Formula, Symmetry, Theory, ΔHf [eV atom⁻¹]
Hg1 Te3 Zn2, #1, r2SCAN+rVV10, -0.29
B4 Hg1 O7, #63, MS1, -2.05